With HSE06, we obtain for a nearest-neighbor Nᵢ–Ta_{Hf} pair in baddeleyite-type hafnium oxide (charge +1, spin 1/2, about C1 symmetry, nucleus: Hf with 6 O at 2.03 to 2.24 Å and 1 N at 2.20 Å, 2.2 Å from the atom with the most spin) (remark: hardly checked against measurements for such a metal; this charge is never the stable one; the isotropic part lacks core polarization) an isotropic ¹⁷⁷Hf hyperfine coupling a of 6.68 MHz and an axial ¹⁷⁷Hf hyperfine coupling b (A∥ = a + 2b) of 1.37 MHz.

Calculations on a nearest-neighbor V_{O}–Ga_{Hf} pair in HZO (HfZrO₄) in Pc (polar orthorhombic phase, Hf and Zr in alternate (001) planes, charge +2, spin 1/2, on the O site with 2 Hf and 1 Zr at a mean 2.11 Å, about C1 symmetry, nucleus: Hf with 7 O at 2.01 to 2.41 Å, 2.41 Å from the atom with the most spin) with PBEsol on HSE06 geometries (remark: the isotropic part lacks core polarization) yield an isotropic ¹⁷⁷Hf hyperfine coupling a of -9.34 MHz and an axial ¹⁷⁷Hf hyperfine coupling b (A∥ = a + 2b) of -0.48 MHz.

With PBEsol on HSE06 geometries, we obtain for Al on Si's site next to Ti on Hf's site in HfSiO4 in I41/amd (charge +2, spin 3/2, about C1 symmetry, nucleus: Hf with 8 O at 2.05 to 2.31 Å, 4.05 Å from the atom with the most spin) (remark: hardly checked against measurements for such a metal; the isotropic part lacks core polarization) an isotropic ¹⁷⁷Hf hyperfine coupling a of -4.63 MHz and an axial ¹⁷⁷Hf hyperfine coupling b (A∥ = a + 2b) of 0.11 MHz.